Within derived from HSE06, and from the study of self-trapping (r2SCAN, with the carrier's self-interaction removed), orthorhombic KTcO4 (space group #62) is found to have a theoretical Eg − STH level depth of 2.71 eV.
Within derived from HSE06, and from the study of self-trapping (r2SCAN, with the carrier's self-interaction removed), trigonal KNaBa2V2O8 (space group #164) is found to have a theoretical Eg − STH level depth of 3.01 eV.